{"compound": "Lu2Hf2O7 (lutetium hafnate)", "space_group": "C2/m", "system": "holes in the valence band", "method": "HSE06 + SOC", "Seebeck coefficient at 900 K (doping 1e+18 per cm³) [μV/K]": 820, "Seebeck coefficient at 900 K (doping 1e+19 per cm³) [μV/K]": 622, "Seebeck coefficient at 900 K (doping 1e+20 per cm³) [μV/K]": 425, "Seebeck coefficient at 900 K (doping 1e+21 per cm³) [μV/K]": 235}
{"compound": "Ru2B3", "space_group": "P63/mmc", "system": "holes in the valence band", "method": "r2SCAN + SOC", "remark": "The undoped crystal's own electrons and holes change the coefficient by 10 μV/K or more up to 10²¹ per cm³ at 300 K, up to 10²¹ at 600 K and up to 10²¹ at 900 K, and the second set's often at heavier doping and lower temperature too. Those values hang on the overlap, and on giving electrons and holes the same relaxation time. r2SCAN can close a real gap", "Seebeck coefficient at 900 K (doping 1e+18 per cm³) [μV/K]": 6, "Seebeck coefficient at 900 K (doping 1e+19 per cm³) [μV/K]": 6, "Seebeck coefficient at 900 K (doping 1e+20 per cm³) [μV/K]": 6, "Seebeck coefficient at 900 K (doping 1e+21 per cm³) [μV/K]": 6}
{"compound": "Cu2CsICl2", "space_group": "P21/m", "system": "holes in the valence band", "method": "HSE06 + SOC", "Seebeck coefficient at 900 K (doping 1e+18 per cm³) [μV/K]": 731, "Seebeck coefficient at 900 K (doping 1e+19 per cm³) [μV/K]": 533, "Seebeck coefficient at 900 K (doping 1e+20 per cm³) [μV/K]": 335, "Seebeck coefficient at 900 K (doping 1e+21 per cm³) [μV/K]": 139}
{"compound": "NbNaSe2", "space_group": "P63/mmc", "system": "negative charge carriers (e⁻)", "method": "r2SCAN + SOC", "remark": "The undoped crystal's own electrons and holes change the coefficient by 10 μV/K or more up to 10¹⁸ per cm³ at 600 K and up to 10¹⁹ at 900 K, and the second set's often at heavier doping and lower temperature too. Those values hang on the gap, and on giving electrons and holes the same relaxation time. r2SCAN usually makes a gap too narrow. HSE06 gives these bands a gap of 0.97 eV", "Seebeck coefficient at 900 K (doping 1e+18 per cm³) [μV/K]": -173}
{"compound": "In2CaP2", "space_group": "P63/mmc", "system": "negative charge carriers (e⁻)", "method": "HSE06 + SOC", "Seebeck coefficient at 900 K (doping 1e+18 per cm³) [μV/K]": -639, "Seebeck coefficient at 900 K (doping 1e+19 per cm³) [μV/K]": -447, "Seebeck coefficient at 900 K (doping 1e+20 per cm³) [μV/K]": -266, "Seebeck coefficient at 900 K (doping 1e+21 per cm³) [μV/K]": -128}
{"compound": "MoYB4", "space_group": "Pbam", "system": "holes in the valence band", "method": "HSE06 + SOC", "Seebeck coefficient at 900 K (doping 1e+18 per cm³) [μV/K]": -4}
{"compound": "Cs2S2O8 (cesium persulfate)", "space_group": "P21/c", "system": "holes in the valence band", "method": "HSE06 + SOC", "remark": "The holes are so heavy that they may hop rather than move in bands, which the calculation assumes", "Seebeck coefficient at 900 K (doping 1e+18 per cm³) [μV/K]": 870, "Seebeck coefficient at 900 K (doping 1e+19 per cm³) [μV/K]": 671, "Seebeck coefficient at 900 K (doping 1e+20 per cm³) [μV/K]": 472, "Seebeck coefficient at 900 K (doping 1e+21 per cm³) [μV/K]": 272}
{"compound": "NiSi64", "space_group": "P-43m", "system": "holes in the valence band", "method": "r2SCAN + SOC", "remark": "The undoped crystal's own electrons and holes change the coefficient by 10 μV/K or more up to 10¹⁸ per cm³ at 600 K and up to 10¹⁹ at 900 K, and the second set's often at heavier doping and lower temperature too. Those values, of which some even have their sign reversed, hang on the gap, and on giving electrons and holes the same relaxation time", "Seebeck coefficient at 900 K (doping 1e+18 per cm³) [μV/K]": -15}